Calculated properties

crystal, symmetry, system, functional, result, experiment
rhombohedral Au2Co3Ta2, R-3m, -, DFT (PBEsol), E_f -0.13 eV per atom, -
beta-cristobalite silicon(IV) oxide, I-42d, "Ge incorporated on the O sublattice, 1 out of 16", hybrid DFT (HSE06), calculated largest spacing between adjacent energy levels near the Fermi level 2.419 eV; calculated energy separation between the highest filled and lowest empty states 2.147 eV, "undoped SiO2 (quartz, P3121): band gap 9.0 eV (approximate)"